Computed values

1. Al2SeS in R3m: HSE calculated band gap 2.0 eV
2. SnSiO4 in F-43m: PBE0 calculated band gap 5.6 eV